First-principles data

crystal & space group & system & functional & remark & result \\
\hline
Sn₂Pd₄ScY & R3̄m & Al on the Sn site, substitution level 1/8 & HISS & - & density of states within about 0.4 eV of the Fermi level 0.347 states/eV per atom \\
Pt₃Co₃ReMn₂V₃ & P1̄ & - & DFT-PBEsol & doubtful & computed band gap 0.00 eV \\
Pd₅ZrCa₄ & P4/mmm & (101)-oriented surface, film 10.1 angstroms in thickness & rev-vdW-DF2 & doubtful: it includes the strain energy of another functional's geometry & surface energy 1.45 J/m2 \\
Pd₂Nb & Immm & - & DFT-PBEsol & - & density of states within about 0.4 eV of the Fermi level 0.630 states/eV per atom \\
Al₄Ga₄N₅As₃ & Cm & neutral vacant Al site (next to 4 N), 32-site supercell & DFT-PBEsol & doubtful: a label or description may not fit the structure that was computed & mean outward shift of the defect site's first shell of neighbours 0.345 Å \\
Sn₃AsTe₂ & I4/mmm & (110)-oriented surface, film 12.1 angstroms in thickness & DFT-PBEsol & - & work function 4.43 eV \\
RhMnSrGe₂ & - & (100) thin film, thickness ≈ 8 Å & DFT-PBEsol & - & density of states within about 0.2 eV of the Fermi level 0.559 states/eV per atom; spin polarisation near the Fermi level -0.92 %; largest spin moment on one atom 3.238 μB \\
NiIrScY & F4̄3m & (110)-oriented surface, film 4.6 angstroms in thickness & DFT (r2SCAN) & - & density of states within about 0.2 eV of the Fermi level 0.713 states/eV per atom \\
Zn₂Hf₃ & P4/mmm & - & DFT (r2SCAN) & - & energy of formation -0.18 eV/atom \\
Pd₂Ta & Immm & Co on the Pd site, substitution level 1/18 & PET-OMat-S (machine-learned potential) & - & substitution energy 0.83 eV \\
Sn₂GeS₂Se₄ & P3m1 & Ga on the Sn site (next to 3 S and 3 Se), substitution level 1/8 & PET-OMat-S+D3(BJ) (machine-learned potential) & doubtful: it relaxed to a cell whose proportions differ from the given one's by over 8% & substitution energy 0.44 eV \\
KAsF₆ & C2/m & - & hybrid DFT (HSE06) & - & computed band gap 8.30 eV \\
ZnNi₂La₂ & C2/m & - & optB88-vdW & - & density of states within about 0.4 eV of the Fermi level 0.850 states/eV per atom \\
AlTiBr₆ & R3̄ & - & PBEsol+DMFT & - & largest lasting moment of a d shell in the paramagnet 1.009 μB; largest instantaneous moment of a d shell 1.456 μB \\
CuMn2Sn2 & Pmma & - & TM & - & density of states within about 0.4 eV of the Fermi level 0.611 states/eV per atom; spin polarisation near the Fermi level -23.12 %; largest spin moment on one atom 3.085 μB \\
PtYAs & P6₃/mmc & - & DFT (LDA) & - & density of states within about 0.4 eV of the Fermi level 0.284 states/eV per atom \\